Crystal & Case & Functional & Remark & C_Q(¹⁷O) [MHz] \\
\hline
a-InGaZnO₄ at a low density of 5.24 g/cm³ & O atom (bonded to 2 Ga and 1 Zn at 1.83 to 1.96 Å), quenched, defect-free, sample ID 7 & r2SCAN with semicore states & such values missed their lab check; a learned potential made the glass & 5.03 \\